Computed values

| crystal | system | method | remark | log10[uptake rate on W(110) / uptake rate on Si₃N₄] at 250 °C | log10[uptake rate on W(110) / uptake rate on Si₃N₄] at 400 °C | log10[uptake rate on W(110) / uptake rate on Si₃N₄] at 550 °C |
|---|---|---|---|---|---|---|
| pristine W(110) compared with an amorphous Si₃N₄ surface carrying 4.3 NH₂ and 4.3 NH groups per nm² | initial uptake of MoCl5 after the inhibitor trimethylamine (100 Pa; a full layer wherever it stays), precursor supplied at 10 Pa | transition-state theory on r²SCAN+rVV10 (no better than guessing on published processes) | this method missed its lab check on sticking probabilities; first steps on ideal surfaces, not a film's selectivity; one patch of a glass that a learned potential made; the slab has a lower form; this approach missed its lab check on selectivity; uptake on Si3N4 may be too high; uptake on W(110) is rough | 0.0 | 0.1 | 0.5 |